HSE06-D3(BJ)//r²SCAN+rVV10 run on (101) surface of α-cristobalite SiO2 with 4.9 Q³ silanols per nm², reaction In-O-H* + TiCl4 → In-O-TiCl3* + HCl (next cycle's ligand exchange; following O-H* + InMe3 → O-InMe2* + CH4 and then O-InMe2* + H2O → O-InMe(OH)* + CH4 and then O-InMe(OH)* + H2O → O-In(OH)2* + CH4; the grafted In is bonded to one O and one OH of the surface), calculated in a cell of 1.63 square nanometers (remark: not checked against measurements; the starting surface has a lower form) finished: adsorption energy E_ads of the reactant (negative = exothermic) = -1.60 eV, reaction energy at the best site found, after byproduct desorption and relative to the separated reactants = -0.68 eV
HSE06-D3(BJ)//r²SCAN+rVV10 run on Ge(100)-2×1 with the dangling bond of every dimer atom saturated by one Br, etch step (*Ge)2GeBr2 + H2O(g) → (*Ge)GeBr2(OH) + *GeH (H2O breaking the Ge-Ge back bond; once the site has reacted with 1 Br2), computational cell spanning 1.28 nm² in the surface plane (remark: not checked against measurements; includes the strain of a crowded layer; one ligand starts as a bridge to another atom) finished: adsorption energy E_ads before reaction (negative = exothermic) = -0.26 eV
r²SCAN+rVV10 run on clean GaAs (110), reaction AsH3(g) → AsH2* + H* (dissociative adsorption; AsH2 goes to the Ga atom and H to the As atom) at two top atoms that face each other across a trough (bare Ga and bare As), cell cross-section 1.35 nm² parallel to the surface (remark: not checked against measurements) finished: E_ads before reaction (negative = bound) = -0.66 eV, E_rxn (product vs. separated reactants) = -0.45 eV
HSE06-D3(BJ)//r²SCAN+rVV10 run on otherwise clean GaN(10-10), reaction SiH4(g) + NH2* → NH(SiH3)* + H2(g) (exchange with a surface group; the molecule's Si atom gives one of its own H atoms to the leaving group, and takes the surface's) at a surface Ga atom, a neighbouring N bears H, 1.32 nm² cell (remark: not checked against measurements; the reference surface relaxed to a lower form; the surface rearranged as it relaxed) finished: E_ads before reaction (negative = bound) = -0.69 eV
r²SCAN+rVV10 run on clean mixed-dimer InP(001)-2×4, reaction H2Se(g) → SeH* + H* (dissociative adsorption; SeH goes to the In atom and H to the P atom) at the two atoms of one dimer (bare In and bare P), calculated in a cell of 2.77 square nanometers (remark: not checked against measurements) finished: adsorption energy E_ads of the reactant (negative = exothermic) = -0.56 eV, energy change on forming the product from the separated reactants = -1.39 eV
r²SCAN+rVV10 run on hydrogen-covered InN(0001), reaction GaCl3(g) + H* → GaCl2* + HCl(g) (exchange with a surface group; the molecule's Cl atom bonds to the surface group's H atom, and the rest of the molecule stays on the surface) at a surface In atom, θ_H = 0.75 ML, cell area 1.30 nm² (remark: not checked against measurements) finished: E_ads before reaction (negative = bound) = -1.73 eV, ΔE_rxn from the separated reactants to the separated products = -1.15 eV
RPBE//r²SCAN+rVV10 run on hydroxylated rutile SnO2(110), with 4.7 terminal OH and 4.7 bridging OH per nm², reaction O-ZnCl* + H2O → O-Zn(OH)* + HCl (co-reactant's ligand exchange; following O-H* + ZnCl2 → O-ZnCl* + HCl; the grafted Zn is bonded to one O and one OH of the surface), 1.29 nm² cell (remark: not checked against measurements; sensitive to the slab's thickness) finished: E_ads before reaction (negative = bound) = -0.52 eV, E(separated products, best site found) − E(separated reactants) = 1.08 eV
rev-vdW-DF2//r²SCAN+rVV10 run on OH-covered a-InGaZnO4 with 6.9 OH sites per nm², reaction O-InEt2* + H2O → O-InEt(OH)* + C2H6 (co-reactant's ligand exchange; following O-H* + InEt3 → O-InEt2* + C2H6; the grafted In is bonded to two O of the surface), calculated in a cell of 1.16 square nanometers (remark: not checked against measurements; one patch of a glass that a learned potential made) finished: adsorption energy E_ads of the reactant (negative = exothermic) = -0.79 eV, reaction energy at the best site found, after byproduct desorption and relative to the separated reactants = -1.09 eV
rev-vdW-DF2//r²SCAN+rVV10 run on Si(100)-2×1 with the dangling bond of every dimer atom saturated by one Cl, etch step Cl(g) → Cl (on the site's own Si), with the surface's Ge-Si parted (the first reaction of Cl• near the Si-Si back bond of (*Ge)(*Si)SiCl2; once the site has reacted with 1 Cl2; Ge in place of one of the site's Si neighbours), computational cell spanning 1.18 nm² in the surface plane (remark: not checked against measurements; includes the strain of a crowded layer; without the halogen atom's spin-orbit coupling) finished: adsorption energy E_ads before reaction (negative = exothermic) = -0.57 eV, energy of reaction (infinitely separated reactants to product) = -2.51 eV
r²SCAN+rVV10 run on clean AlN(11-20), reaction CBr4(g) → CBr3* + Br* (dissociative adsorption; CBr3 goes to the N atom and Br to the Al atom) at two bonded surface atoms (bare Al and bare N), 1.07 nm² cell (remark: not checked against measurements) finished: adsorption energy E_ads of the reactant (negative = exothermic) = -1.10 eV, energy change on forming the product from the separated reactants = -3.57 eV
RPBE//r²SCAN+rVV10 run on hydroxylated bixbyite In2O3(111) (3.4 bridging OH nm⁻²), reaction O-H* + InI3 → O-InI2* + HI (first ligand exchange), cell cross-section 1.78 nm² parallel to the surface (remark: not checked against measurements) finished: E_ads before reaction (negative = bound) = -0.74 eV, ΔE_rxn from the separated reactants to the separated products = 0.78 eV, E(separated products, best site found) − E(separated reactants) = 0.41 eV
HSE06-D3(BJ)//r²SCAN+rVV10 run on pristine MgO(100), etch step SF4(g) → F (on 1 Mg) + SF3 (on 2 Mg and 1 O), with the surface's Mg-O parted (SF4 breaking its S-F bond), computational cell spanning 1.41 nm² in the surface plane (remark: not checked against measurements; the adsorbed state is a chemically bound adduct; the path starts from an adduct) finished: adsorption energy E_ads before reaction (negative = exothermic) = -1.34 eV
r²SCAN+rVV10 run on monoclinic HfO2(-111) hydroxylated to 2.3 terminal OH/nm² and 2.3 bridging OH/nm², with 2.3 H2O/nm², reaction O-H* + HfCl4 → O-HfCl3* + HCl (first ligand exchange), calculated in a cell of 1.31 square nanometers (remark: not checked against measurements; includes a rearrangement of the surface; other bonds change too) finished: adsorption energy E_ads of the reactant (negative = exothermic) = -2.89 eV
r²SCAN+rVV10 run on β phase of the c(4×4) reconstruction of clean AlAs(001), reaction PH2C(CH3)3(g) → PHC(CH3)3* + H* (dissociative adsorption) at the two atoms of one dimer (bare As and bare As), middle dimer of its block, 1.28 nm² cell (remark: not checked against measurements) finished: adsorption energy E_ads of the reactant (negative = exothermic) = -0.46 eV, energy of reaction from the separated reactants to the product, minimized over the sites tried = -0.54 eV
rev-vdW-DF2//r²SCAN+rVV10 run on (2×1)-reconstructed Si0.5Ge0.5(100) surface with each dimer atom terminated by one chlorine atom, etch step (*Ge)(*Si)SiCl2 + HCl(g) → (*Ge)SiCl3 + *SiH (HCl breaking the Si-Si back bond; once the site has reacted with 1 HCl), computational cell spanning 1.22 nm² in the surface plane (remark: not checked against measurements; includes the strain of a crowded layer; one random arrangement of the alloy) finished: adsorption energy E_ads before reaction (negative = exothermic) = -0.17 eV
HSE06-D3(BJ)//r²SCAN+rVV10 run on pristine β-Si3N4(10-10), etch step COF2(g) → COF (on 1 N) + F (on 1 Si) (COF2 breaking its C-F bond), computational cell spanning 1.32 nm² in the surface plane (remark: not checked against measurements) finished: adsorption energy E_ads before reaction (negative = exothermic) = -0.95 eV, energy of reaction (infinitely separated reactants to product) = -1.89 eV
r²SCAN+rVV10 run on F-terminated wurtzite ZnO(10-10) with 11.9 F/nm², ligand transfer F* + AlF(CH3)2 → CH3* + AlF2(CH3), which hands CH3 to a top Zn atom (originally bonded to 4 F and 1 O), simulation cell with a 1.34 nm² cross-section parallel to the surface (remark: not checked against measurements; the surface is metastable, as it has a lower form) finished: E_ads before reaction (negative = bound) = -1.85 eV, ΔE_rxn (separated reactants → separated products) = -0.41 eV, energy of the adsorbed product state with respect to the separated reactants = -2.31 eV, desorption energy of the product molecule = 1.91 eV, ΔE (separated reactants → separated products, most stable surface structure found) = -0.57 eV
HSE06-D3(BJ)//r²SCAN+rVV10 run on otherwise H-covered diamond(001)-2×1, reaction H2O(g) → OH* + H* (dissociative adsorption) at the two atoms of one dimer (bare C and bare C), 1.01 nm² cell (remark: not checked against measurements) finished: E_ads before reaction (negative = bound) = -0.31 eV, E_rxn (product vs. separated reactants) = -3.06 eV
HSE06-D3(BJ)//r²SCAN+rVV10 run on Cl/Ge(001)-(2×1), reaction BH3(g) + Cl* → BH2* + HCl(g) (exchange with a surface group; the two bonds swap partners) at a surface Sn atom next to Ge, cell cross-section 2.56 nm² parallel to the surface (remark: not checked against measurements) finished: E_ads before reaction (negative = bound) = -0.59 eV, ΔE_rxn from the separated reactants to the separated products = 0.23 eV
HSE06-D3(BJ)//r²SCAN+rVV10 run on β-phase Ga2O3(010) surface after hydroxylation, with areal densities of 5.8 nm⁻² for terminal OH and 5.8 nm⁻² for bridging OH, reaction O-H* + GaMe2Cl → O-GaMeCl* + CH4 (first ligand exchange), cell cross-section 1.37 nm² parallel to the surface (remark: not checked against measurements) finished: E_ads before reaction (negative = bound) = -1.60 eV, ΔE_rxn from the separated reactants to the separated products = -1.51 eV, E(separated products, best site found) − E(separated reactants) = -2.37 eV, pre-desorption reaction energy, from separated reactants to adsorbed products = -1.65 eV, desorption energy E_des (gaseous product) = 0.14 eV
rev-vdW-DF2//r²SCAN+rVV10 run on bare Ta(110), reaction BCl3 → BCl2* + Cl* (dissociative adsorption), 1.23 nm² cell (remark: not checked against measurements) finished: E_ads before reaction (negative = bound) = -2.18 eV, E_rxn (product vs. separated reactants) = -3.37 eV, energy change from the separated reactants to the product, at the best site located = -3.57 eV
r²SCAN+rVV10 run on OH-covered a-Ta2O5 with 4.7 OH sites per nm², reaction O-AlMe2* + H2O → O-AlMe(OH)* + CH4 (co-reactant's ligand exchange; following O-H* + AlMe3 → O-AlMe2* + CH4; the grafted Al is bonded to one O and one OH of the surface), calculated in a cell of 1.27 square nanometers (remark: not checked against measurements; one patch of a glass that a learned potential made) finished: adsorption energy E_ads of the reactant (negative = exothermic) = -1.03 eV, ΔE_rxn (separated reactants → separated products) = -1.47 eV, reaction energy at the best site found, after byproduct desorption and relative to the separated reactants = -1.52 eV, pre-desorption reaction energy E_rxn (vs. separated reactants) = -1.63 eV, desorption energy of the gaseous byproduct = 0.16 eV
r²SCAN+rVV10 run on bare monoclinic-phase ZrO2(-111), reaction Ti(OiPr)4 → Ti(OiPr)3* + OiPr* (dissociative adsorption), calculated in a cell of 1.33 square nanometers (remark: not checked against measurements) finished: adsorption energy E_ads of the reactant (negative = exothermic) = -3.85 eV, energy change on forming the product from the separated reactants = -3.70 eV, energy of reaction from the separated reactants to the product, minimized over the sites tried = -3.79 eV
r²SCAN+rVV10 run on HfF4 (100), ligand transfer F* + CH3COOH → CH3COO* + HF, which hands CH3COO to a top Hf atom (originally bonded to 6 F), simulation cell with a 1.52 nm² cross-section parallel to the surface (remark: not checked against measurements) finished: E_ads before reaction (negative = bound) = -1.91 eV, energy of the adsorbed product state with respect to the separated reactants = -1.06 eV, ΔE (separated reactants → separated products, most stable surface structure found) = -0.82 eV
rev-vdW-DF2//r²SCAN+rVV10 run on MgF2 (110), ligand transfer F* + SnCl4 → Cl* + SnFCl3, which hands Cl to a top Mg atom (originally bonded to 5 F), simulation cell with a 1.58 nm² cross-section parallel to the surface (remark: not checked against measurements) finished: E_ads before reaction (negative = bound) = -0.96 eV, energy of the adsorbed product state with respect to the separated reactants = -0.46 eV, ΔE (separated reactants → separated products, most stable surface structure found) = 1.24 eV
HSE06-D3(BJ)//r²SCAN+rVV10 run on clean InSb (110), reaction SiH4(g) → SiH3* + H* (dissociative adsorption; SiH3 goes to the Sb atom and H to the In atom) at two bonded surface atoms (bare In and bare Sb), cell cross-section 1.80 nm² parallel to the surface (remark: not checked against measurements) finished: E_ads before reaction (negative = bound) = -0.41 eV, E_rxn (product vs. separated reactants) = 0.57 eV, energy change from the separated reactants to the product, at the best site located = -0.37 eV
RPBE//r²SCAN+rVV10 run on pristine Ru(10-10) surface, etch step HF(g) → F (on 1 Ru) + H (on 3 Ru) (HF breaking its H-F bond), simulation cell with a 0.92 nm² cross-section parallel to the surface (remark: not checked against measurements; its electronic state is in doubt; r2SCAN+rVV10's magnetism here may be an artefact) finished: E_ads before reaction (negative = bound) = -0.08 eV, product energy with respect to the separated reactants = -0.64 eV
r²SCAN+rVV10 run on TiN(111) where the next N layer is entirely NH, reaction N-H* + Ti(OiPr)4 → N-Ti(OiPr)3* + iPrOH (first ligand exchange), cell cross-section 0.93 nm² parallel to the surface (remark: not checked against measurements) finished: E_ads before reaction (negative = bound) = -1.27 eV, ΔE_rxn from the separated reactants to the separated products = -0.29 eV, E(separated products, best site found) − E(separated reactants) = -0.93 eV, pre-desorption reaction energy, from separated reactants to adsorbed products = -0.51 eV, desorption energy E_des (gaseous product) = 0.22 eV
rev-vdW-DF2//r²SCAN+rVV10 run on bare WO3(001) slab of the monoclinic polymorph, reaction HfCl4 → HfCl3* + Cl* (dissociative adsorption), cell cross-section 1.08 nm² parallel to the surface (remark: not checked against measurements) finished: E_ads before reaction (negative = bound) = -1.22 eV, E_rxn (product vs. separated reactants) = -0.80 eV
RPBE//r²SCAN+rVV10 run on TiO2 (anatase, clean (101) surface), reaction MoO2Cl2 → MoO2Cl* + Cl* (dissociative adsorption), cell cross-section 1.16 nm² parallel to the surface (remark: not checked against measurements) finished: E_ads before reaction (negative = bound) = 0.15 eV
rev-vdW-DF2//r²SCAN+rVV10 run on mixed-dimer (2×4) reconstruction of clean GaP(001), reaction Al(CH3)3(g) → Al(CH3)2* + CH3* (dissociative adsorption; Al(CH3)2 goes to the P atom and CH3 to the Ga atom) at the two atoms of one dimer (bare Ga and bare P), cell cross-section 2.36 nm² parallel to the surface (remark: not checked against measurements) finished: E_ads before reaction (negative = bound) = -1.10 eV, E_rxn (product vs. separated reactants) = -1.19 eV
r²SCAN+rVV10 run on bare Au(111) surface, reaction CoCp(CO)2 → Co(C5H5)(CO)* + CO* (dissociative adsorption), cell cross-section 1.16 nm² parallel to the surface (remark: not checked against measurements) finished: E_ads before reaction (negative = bound) = -1.11 eV, E_rxn (product vs. separated reactants) = -0.63 eV